DFT results

r²SCAN+rVV10 gives the orthorhombic SbSc₃Te₂(105) surface (space group Immm) a work function of 3.3 eV.
r²SCAN predicts that spinel cadmium aluminate has a bulk elastic modulus of 196 GPa.